Simulation summary

| Compound | Symmetry | System | Functional | Remark | Result |
|---|---|---|---|---|---|
| pristine RuAl(110) | - | O atom (bonded to C; O-C 1.18 Å; one of 2 alike) of intact adsorbed dicobalt hexacarbonyl tert-butylacetylene, coverage = 1.00/nm2 | PBEsol ΔSCF on r2SCAN+rVV10 geometries | not checked against measurements; partly dissociated, with a bond stretched by over 18%; at best metastable, as a reacted form is lower | core-level O 1s binding-energy shift (relative to O bonded to C in gaseous CCTBA, after adding the adsorbate-free surface's work function) -3.84 eV |
| W | Im-3m | ordered substitutional alloy with Ca occupying 1/16 of the W sites, uncharged W15Ca ordered cell, symmetry Pm-3m, pulled along [100] under uniaxial stress | DFT-r2SCAN | - | distance between the W-W neighbours that the load stretches most (at 0% tensile strain) 3.239 Å; distance between the W-W neighbours that the load stretches most (at 1% tensile strain) 3.276 Å; distance between the W-W neighbours that the load stretches most (at 2.5% tensile strain) 3.332 Å; distance between the W-W neighbours that the load stretches most (at 5% tensile strain) 3.425 Å; distance between the W-W neighbours that the load stretches most (at 7.5% tensile strain) 3.521 Å; distance between the W-W neighbours that the load stretches most (at 10% tensile strain) 3.624 Å |
| SiHCl3/Si-terminated Mo3Si(110) with an I precoverage of 5.9 nm⁻² | - | supercell area of 1.35 nm² | optB88-vdW//rev-vdW-DF2 | the same calculation in rev-vdW-DF2 missed its lab check on clean surfaces | adsorption energy (negative if bound) -0.41 eV |
| lone Mn adatom at a square-microfaceted A step on Os(0001) | - | - | transition-state theory on PBEsol with r2SCAN+rVV10's prefactor | the same calculation in r2SCAN+rVV10 missed its lab check on barriers | rate per path of descending the step by a hop (25 °C) 360000 s⁻¹; rate per path of descending the step by a hop (100 °C) 8.5e+06 s⁻¹; rate per path of descending the step by a hop (250 °C) 3.2e+08 s⁻¹; rate per path of descending the step by a hop (400 °C) 2.4e+09 s⁻¹ |